{"compound": "V2W6CN7", "space_group": "P3m1, trigonal", "method": "MACE-MPA-0 (machine-learned potential)", "c44 [GPa]": 135.0, "polycrystalline Poisson's ratio ν (Hill average)": 0.312}
{"compound": "Ti3Ni13", "space_group": "P-6m2", "method": "r2SCAN", "remark": "doubtful", "c44 [GPa]": 72.73, "polycrystalline Poisson's ratio ν (Hill average)": 0.310}
{"compound": "Nb3CN2", "space_group": "P-62m, hexagonal", "method": "PET-OMAD-S (machine-learned potential)", "c44 [GPa]": 159.7, "polycrystalline Poisson's ratio ν (Hill average)": 0.247, "aggregate compressional wave velocity VP [km/s]": 8.012, "aggregate shear-wave velocity VS [km/s]": 4.645, "θD from elastic constants [K]": 693.2}
{"compound": "Zr2V3Pt intermetallic", "space_group": "P6_3/mmc, hexagonal", "method": "MACE-MPA-0 (machine-learned potential)", "c44 [GPa]": 45.20, "polycrystalline Poisson's ratio ν (Hill average)": 0.353, "aggregate compressional wave velocity VP [km/s]": 4.765, "aggregate shear-wave velocity VS [km/s]": 2.270, "θD from elastic constants [K]": 295.6}
{"compound": "CaRuGa2 intermetallic", "space_group": "R-3m, rhombohedral", "method": "PET-MAD-S 1.6 (machine-learned potential)", "c44 [GPa]": 26.51, "polycrystalline Poisson's ratio ν (Hill average)": 0.308, "aggregate compressional wave velocity VP [km/s]": 4.464, "aggregate shear-wave velocity VS [km/s]": 2.349, "θD from elastic constants [K]": 287.7}
{"compound": "cesium indium bromide Cs2InBr5", "space_group": "P4/mmm, tetragonal", "method": "HSE06", "c44 [GPa]": 2.63, "polycrystalline Poisson's ratio ν (Hill average)": 0.298, "aggregate compressional wave velocity VP [km/s]": 1.970, "aggregate shear-wave velocity VS [km/s]": 1.056, "θD from elastic constants [K]": 100.4}
{"compound": "Fr2Se", "space_group": "Fm-3m", "method": "GAM", "c44 [GPa]": 2.02, "polycrystalline Poisson's ratio ν (Hill average)": 0.365, "aggregate compressional wave velocity VP [km/s]": 1.740, "aggregate shear-wave velocity VS [km/s]": 0.802, "θD from elastic constants [K]": 69.62}
{"compound": "MgSc4Ag5 intermetallic", "space_group": "P4/mmm, tetragonal", "method": "PET-OMat-S (machine-learned potential)", "c44 [GPa]": 39.26, "polycrystalline Poisson's ratio ν (Hill average)": 0.353, "aggregate compressional wave velocity VP [km/s]": 4.106, "aggregate shear-wave velocity VS [km/s]": 1.959, "θD from elastic constants [K]": 241.5}
{"compound": "zirconium titanium nitride ZrTi6N7", "space_group": "I4/mmm, tetragonal", "method": "PET-OMat-S (machine-learned potential)", "c44 [GPa]": 126.0, "polycrystalline Poisson's ratio ν (Hill average)": 0.263}
{"compound": "ordered Cd0.5Zn0.5PbAs2", "space_group": "I-4, tetragonal", "method": "PET-MAD-S 1.6 (machine-learned potential)", "c44 [GPa]": 31.78, "max. Γ phonon freq. (computed cell) [cm⁻¹]": 224.8, "polycrystalline Poisson's ratio ν (Hill average)": 0.306, "aggregate compressional wave velocity VP [km/s]": 3.568, "aggregate shear-wave velocity VS [km/s]": 1.886, "θD from elastic constants [K]": 206.2}
{"compound": "HgPo", "space_group": "P3121", "method": "PET-MAD-S 1.6 (machine-learned potential)", "c44 [GPa]": 14.85, "polycrystalline Poisson's ratio ν (Hill average)": 0.276, "aggregate compressional wave velocity VP [km/s]": 1.643, "aggregate shear-wave velocity VS [km/s]": 0.914, "θD from elastic constants [K]": 93.13}
{"compound": "Au3CuSn3 intermetallic", "space_group": "R-3, rhombohedral", "method": "PET-OMat-S (machine-learned potential)", "c44 [GPa]": 10.64, "max. Γ phonon freq. (computed cell) [cm⁻¹]": 146.4, "polycrystalline Poisson's ratio ν (Hill average)": 0.413, "aggregate compressional wave velocity VP [km/s]": 2.439, "aggregate shear-wave velocity VS [km/s]": 0.939, "θD from elastic constants [K]": 111.5}
{"compound": "Sc4NbCo5 intermetallic", "space_group": "P4/mmm, tetragonal", "method": "PET-OMat-S (machine-learned potential)", "c44 [GPa]": 54.25, "polycrystalline Poisson's ratio ν (Hill average)": 0.300, "aggregate compressional wave velocity VP [km/s]": 5.521, "aggregate shear-wave velocity VS [km/s]": 2.948, "θD from elastic constants [K]": 395.7}
{"compound": "Pt2CuZn intermetallic", "space_group": "I4/mmm, tetragonal", "method": "PET-MAD-S 1.6 (machine-learned potential)", "c44 [GPa]": 92.97, "polycrystalline Poisson's ratio ν (Hill average)": 0.348, "aggregate compressional wave velocity VP [km/s]": 4.175, "aggregate shear-wave velocity VS [km/s]": 2.013, "θD from elastic constants [K]": 280.7}
{"compound": "Ag3ZnAl6", "space_group": "P-3m1", "method": "PET-OMAD-S (machine-learned potential)", "remark": "doubtful: the cell is unstable against strain in DFT", "c44 [GPa]": 18.72, "polycrystalline Poisson's ratio ν (Hill average)": 0.375, "aggregate compressional wave velocity VP [km/s]": 4.785, "aggregate shear-wave velocity VS [km/s]": 2.143, "θD from elastic constants [K]": 285.4}
{"compound": "VMoMnFeAl", "space_group": "R3m, rhombohedral", "method": "SevenNet-0 (machine-learned potential)", "c44 [GPa]": 26.67, "polycrystalline Poisson's ratio ν (Hill average)": 0.393, "aggregate compressional wave velocity VP [km/s]": 5.454, "aggregate shear-wave velocity VS [km/s]": 2.286, "θD from elastic constants [K]": 328.0}
{"compound": "gold tin antimonide Au2SnSb", "space_group": "R3m, rhombohedral", "method": "MACE-MPA-0 (machine-learned potential)", "c44 [GPa]": 15.51, "polycrystalline Poisson's ratio ν (Hill average)": 0.433, "aggregate compressional wave velocity VP [km/s]": 2.717, "aggregate shear-wave velocity VS [km/s]": 0.935, "θD from elastic constants [K]": 108.9}
{"compound": "Na2ScO6I", "space_group": "R-3", "method": "MACE-MPA-0 (machine-learned potential)", "c44 [GPa]": 42.32, "polycrystalline Poisson's ratio ν (Hill average)": 0.267, "aggregate compressional wave velocity VP [km/s]": 6.371, "aggregate shear-wave velocity VS [km/s]": 3.591, "θD from elastic constants [K]": 516.9}
{"compound": "TaMo8 intermetallic", "space_group": "I4/mmm, tetragonal", "method": "EAM (force field)", "c44 [GPa]": 110.6, "polycrystalline Poisson's ratio ν (Hill average)": 0.302, "aggregate compressional wave velocity VP [km/s]": 6.091, "aggregate shear-wave velocity VS [km/s]": 3.243, "θD from elastic constants [K]": 429.6}
{"compound": "MgScNO", "space_group": "P4/mmm, tetragonal", "method": "PBEsol", "c44 [GPa]": 151.1, "polycrystalline Poisson's ratio ν (Hill average)": 0.194, "aggregate compressional wave velocity VP [km/s]": 9.736, "aggregate shear-wave velocity VS [km/s]": 6.002, "θD from elastic constants [K]": 901.3}
{"compound": "ordered ZnSn0.5Si0.5As2", "space_group": "I-42m, tetragonal", "method": "PET-OMat-S (machine-learned potential)", "c44 [GPa]": 45.11, "polycrystalline Poisson's ratio ν (Hill average)": 0.258, "aggregate compressional wave velocity VP [km/s]": 4.576, "aggregate shear-wave velocity VS [km/s]": 2.614, "θD from elastic constants [K]": 299.2}
{"compound": "Mg4La3 intermetallic", "space_group": "I4/mmm, tetragonal", "method": "MACE-MPA-0 (machine-learned potential)", "c44 [GPa]": 25.64, "polycrystalline Poisson's ratio ν (Hill average)": 0.273, "aggregate compressional wave velocity VP [km/s]": 3.515, "aggregate shear-wave velocity VS [km/s]": 1.964, "θD from elastic constants [K]": 210.0}
{"compound": "Nb3IrPt2 intermetallic", "space_group": "P4/mmm, tetragonal", "method": "PET-OMAD-S (machine-learned potential)", "c44 [GPa]": 138.6, "polycrystalline Poisson's ratio ν (Hill average)": 0.294, "aggregate compressional wave velocity VP [km/s]": 4.983, "aggregate shear-wave velocity VS [km/s]": 2.691, "θD from elastic constants [K]": 356.8}
{"compound": "RhCu4Al5 intermetallic", "space_group": "P4/m, tetragonal", "method": "PET-MAD-S 1.6 (machine-learned potential)", "c44 [GPa]": 94.68, "polycrystalline Poisson's ratio ν (Hill average)": 0.327, "aggregate compressional wave velocity VP [km/s]": 5.598, "aggregate shear-wave velocity VS [km/s]": 2.840, "θD from elastic constants [K]": 403.5}